Simulation summary

Crystal & Symmetry & Method & Result \\
\hline
Pt2SeS & P-4m2 & r2SCAN & nearest neighbours (Pt–S) 2.34 Å; nearest neighbours (Pt–Se) 2.42 Å \\
tetragonal KCdClF$_{2}$ & P4/mmm & r2SCAN & nearest neighbours (Cd–F) 2.21 Å; nearest neighbours (Cd–Cl) 2.60 Å; nearest neighbours (K–Cl) 3.12 Å \\
weberite-type Nd$_{3}$NbO$_{7}$ & Cmcm & r2SCAN & nearest neighbours (Nb–O) 1.99 Å; nearest neighbours (Nd–O) 2.30 Å \\
Ba2CeThO6 & P21/c & r2SCAN & nearest neighbours (Ce–O) 2.26 Å; nearest neighbours (Th–O) 2.31 Å; nearest neighbours (Ba–O) 2.68 Å \\